Calculated properties

Within r2SCAN with a full core hole, an O atom (of a hydroxyl; neighbours Zn at 1.97 Å (which has 4 O), Zn at 1.98 Å (4 O), Zn at 2.46 Å (5 O); H at 0.971 Å; 0.97 Å from the defect) at interstitial H (charge +1; as a hydroxyl; nearest metals Zn at 2.3 Å, Zn at 2.3 Å, Zn at 2.5 Å, Zn at 2.6 Å and Zn at 2.6 Å) in amorphous Ga-Zn oxide (Ga:Zn = 1:5) (remark: such values missed their lab check; a learned potential made the glass) is found to have an O K-edge absorption onset shift relative to the same atom without the defect of 1.52 eV and an O K-edge XAS spectral centroid relative to that of the same atom in the absence of the defect of 0.82 eV.
Within LAK with a full core hole on r2SCAN geometries, an O atom (neighbours Ga at 1.90 Å (which has 5 O), Zn at 1.99 Å (5 O), In at 2.10 Å (6 O); 2.47 Å from the defect) at an O vacancy (charge 0; the missing O was bonded to 1 In and 2 Ga; nearest metals Ga at 1.5 Å, Ga at 1.7 Å, In at 2.7 Å, Ga at 3.3 Å and Zn at 3.6 Å) in a-In–Ga–Zn–O with cation ratio In:Ga:Zn = 3:2:1 (remark: such values missed their lab check; a learned potential made the glass) is found to have an O K-edge absorption onset shift relative to the same atom without the defect of -0.32 eV and an O K-edge XAS spectral centroid relative to that of the same atom in the absence of the defect of -0.39 eV.
Within r2SCAN with a full core hole, an O atom (neighbours Ga at 1.89 Å (which has 4 O), Zn at 2.00 Å (4 O), In at 2.15 Å (5 O), Zn at 2.16 Å (3 O); 2.4 Å from the defect) at an O vacancy (charge 0; the missing O was bonded to 1 Ga and 3 Zn; nearest metals Zn at 1.5 Å, Ga at 2.2 Å, Zn at 2.4 Å, Zn at 2.6 Å and Ga at 3.1 Å) in a-In–Ga–Zn–O with cation ratio In:Ga:Zn = 1:3:6 (remark: such values missed their lab check; a learned potential made the glass; it may ionize in a larger cell) is found to have an O K-edge absorption onset shift relative to the same atom without the defect of -0.66 eV and an O K-edge XAS spectral centroid relative to that of the same atom in the absence of the defect of -0.38 eV.
An O atom (neighbours Ga at 1.91 Å (which has 4 O), Zn at 2.08 Å (4 O), In at 2.25 Å (5 O), In at 2.31 Å (5 O); 2.26 Å from the defect) at an O vacancy (charge +2; the missing O was bonded to 1 In and 2 Ga; nearest metals In at 2.2 Å, Ga at 2.2 Å, Ga at 2.3 Å, In at 3.4 Å and Zn at 3.4 Å) in a-In–Ga–Zn–O with cation ratio In:Ga:Zn = 2:3:1 was studied in r2SCAN with half a core hole (remark: such values missed their lab check; a learned potential made the glass), where its O K-edge absorption onset shift relative to the same atom without the defect equals 0.23 eV and its O K-edge XAS spectral centroid relative to that of the same atom in the absence of the defect equals -0.54 eV.
An O atom (of a hydroxyl; neighbours Zn at 2.02 Å (which has 4 O), In at 2.18 Å (6 O), In at 2.37 Å (6 O); H at 0.992 Å; 0.99 Å from the defect) at interstitial H (charge +1; as a hydroxyl; nearest metals Zn at 2.4 Å, In at 2.6 Å, In at 2.7 Å, In at 3.0 Å and In at 3.1 Å) in a-InZnO (In:Zn = 5:1) was studied in r2SCAN with half a core hole (remark: such values missed their lab check; a learned potential made the glass), where its O K-edge absorption onset shift relative to the same atom without the defect equals 1.71 eV and its O K-edge XAS spectral centroid relative to that of the same atom in the absence of the defect equals 1.55 eV.
An O atom (of a hydroxyl; neighbours Ga at 1.89 Å (which has 4 O), Ga at 1.89 Å (4 O); H at 0.973 Å; 0.97 Å from the defect) at interstitial H (charge +1; as a hydroxyl; nearest metals Ga at 2.4 Å, Ga at 2.4 Å, Ga at 2.8 Å, Ga at 3.0 Å and Ga at 3.1 Å) in a-GaZnO (Ga:Zn = 5:1) was studied in r2SCAN with half a core hole (remark: such values missed their lab check; a learned potential made the glass), where its O K-edge absorption onset shift relative to the same atom without the defect equals 2.53 eV and its O K-edge XAS spectral centroid relative to that of the same atom in the absence of the defect equals 1.17 eV.
Within r2SCAN with half a core hole, an O atom (neighbours Ga at 1.88 Å (which has 4 O), Ga at 1.93 Å (4 O), In at 2.12 Å (6 O); 2.1 Å from the defect) at an O vacancy (charge +2; the missing O was bonded to 3 In and 1 Ga; nearest metals Ga at 2.3 Å, In at 2.3 Å, In at 2.4 Å, In at 2.7 Å and Ga at 2.9 Å) in a-InGaO (In:Ga = 1:2) (remark: such values missed their lab check; a learned potential made the glass) is found to have an O K-edge absorption onset shift relative to the same atom without the defect of -0.40 eV and an O K-edge XAS spectral centroid relative to that of the same atom in the absence of the defect of -0.43 eV.
Within r2SCAN with a full core hole, an O atom (of a hydroxyl; neighbours Ga at 1.89 Å (which has 4 O), Ga at 1.92 Å (4 O); H at 0.982 Å; 0.98 Å from the defect) at interstitial H (charge +1; as a hydroxyl; nearest metals Ga at 2.4 Å, Ga at 2.5 Å, Ga at 2.6 Å, Zn at 2.9 Å and Zn at 3.1 Å) in amorphous Ga-Zn oxide (Ga:Zn = 1:1) (remark: such values missed their lab check; a learned potential made the glass; includes a lasting rearrangement of the glass) is found to have an O K-edge absorption onset shift relative to the same atom without the defect of 1.34 eV and an O K-edge XAS spectral centroid relative to that of the same atom in the absence of the defect of 0.94 eV.
Within r2SCAN with a full core hole, an O atom (neighbours Zn at 1.89 Å (which has 2 O), Zn at 1.92 Å (4 O), Zn at 1.95 Å (4 O); 2.8 Å from the defect) at an O vacancy (charge 0; the missing O was bonded to 4 Zn; nearest metals Zn at 1.4 Å, Zn at 1.4 Å, Zn at 1.7 Å, Zn at 3.1 Å and Zn at 3.4 Å) in amorphous Ga-Zn oxide (Ga:Zn = 1:2) (remark: such values missed their lab check; a learned potential made the glass) is found to have an O K-edge absorption onset shift relative to the same atom without the defect of -0.48 eV and an O K-edge XAS spectral centroid relative to that of the same atom in the absence of the defect of -0.22 eV.
An O atom (of a hydroxyl; neighbours In at 2.09 Å (which has 5 O), In at 2.18 Å (5 O); H at 0.968 Å; 0.97 Å from the defect) at interstitial H (charge +1; as a hydroxyl; nearest metals In at 2.5 Å, In at 2.6 Å, Ga at 2.9 Å, In at 3.2 Å and In at 3.5 Å) in low-density non-crystalline InGaZnO4 (mass density 5.53 g/cm³) was studied in LAK with a full core hole on r2SCAN geometries (remark: such values missed their lab check; a learned potential made the glass), where its O K-edge absorption onset shift relative to the same atom without the defect equals 2.66 eV and its O K-edge XAS spectral centroid relative to that of the same atom in the absence of the defect equals 0.98 eV.
An O atom (of a hydroxyl; neighbours Ga at 1.91 Å (which has 5 O), Ga at 2.08 Å (5 O), In at 2.52 Å (6 O); H at 0.978 Å; 0.98 Å from the defect) at interstitial H (charge +1; as a hydroxyl; nearest metals Ga at 2.4 Å, In at 2.4 Å, Ga at 2.6 Å, Ga at 2.6 Å and In at 2.8 Å) in a-InGaO (In:Ga = 2:1) was studied in r2SCAN with half a core hole (remark: such values missed their lab check; a learned potential made the glass; includes a lasting rearrangement of the glass), where its O K-edge absorption onset shift relative to the same atom without the defect equals 1.77 eV and its O K-edge XAS spectral centroid relative to that of the same atom in the absence of the defect equals 1.40 eV.
An O atom (neighbours Ga at 1.89 Å (which has 4 O), Ga at 1.98 Å (4 O), Ga at 1.98 Å (4 O), In at 2.57 Å (5 O); 2.51 Å from the defect) at an O vacancy (charge +2; the missing O was bonded to 2 In and 1 Ga; nearest metals Ga at 2.2 Å, In at 2.5 Å, In at 2.6 Å, Ga at 3.1 Å and In at 3.4 Å) in a-In–Ga–Zn–O with cation ratio In:Ga:Zn = 1:4:1 was studied in LAK with a full core hole on r2SCAN geometries (remark: such values missed their lab check; a learned potential made the glass), where its O K-edge absorption onset shift relative to the same atom without the defect equals -0.41 eV and its O K-edge XAS spectral centroid relative to that of the same atom in the absence of the defect equals -0.32 eV.